DFT results

HSE12+SOC gives Nb₃VN₄(112̄0) in P3m1 (6.2 Å film) (remark: doubtful: it includes the strain energy of another functional's geometry) a γ_surf of 1.21 J m⁻².
r2SCAN+D3(BJ) predicts that a freestanding sheet of InGaSSe in P3m1 (2 layers) has a directionally averaged hole effective mass (harmonic mean) of 3.184 mₑ.
WC predicts that La₂Sb(100) in I4/mmm (4.6 Å film) has an average DOS within approximately ±0.2 eV of the Fermi level of 1.859 states/eV per atom.
r2SCAN+D4 gives sulfur at the phosphorus position (S_P) in Ga₄PAsSb₂ in I4̄ (1 in 4) a theoretical largest energy gap near the Fermi level of 0.787 eV and a theoretical HOMO-LUMO gap of 0.000 eV.
DFT (LDA) gives PdAu₄In(100) in C2/m (13.0 Å film) an average DOS within approximately ±0.2 eV of the Fermi level of 0.362 states/eV per atom.
HISS predicts that Zn substituting for Fe in Sr3CaFe4O12 in P4/mmm (1 in 8) has a total spin magnetic moment of the cell of 26 Bohr magnetons and a highest spin magnetic moment among all atomic sites of 3.756 Bohr magnetons.
DFT-r2SCAN gives gold at the platinum position (Au_Pt) (site 2 of 3) in Ca₂MgPt₄Ge₃ in C222 (1 in 12) a substitutional energy of 1.03 eV.
DFT-PBEsol predicts that Ru₂PtNiAl₄(110) in P4/mmm (8.5 Å film) has a γ_surf of 2.09 J m⁻².
PET-OMat-S (machine-learned potential) gives Y2Se3 in R-3c an elastic constant C44 of 26.39 GPa, a ν (Hill average) of 0.336, a polycrystalline longitudinal sound velocity of 4.281 km/s, a vt (polycrystal) of 2.127 km/s and a Debye temperature derived from elastic moduli of 231.0 K.
MACE-MPA-0 (machine-learned potential) gives μ-Ta₇Ni₆ (remark: without LO-TO splitting) a highest Γ-point phonon frequency of 297 cm^-1.
DFT-r2SCAN predicts that LaPtGaN in P4/nmm has a cell length a of 3.973 Å and a length of lattice vector c of 8.944 Å.
DFT-HSE06 predicts that magnesium at the bismuth position (Mg_Bi) in AuBiOS in Cmme (1 in 8) has an average DOS within approximately ±0.4 eV of the Fermi level of 0.103 states/eV per atom.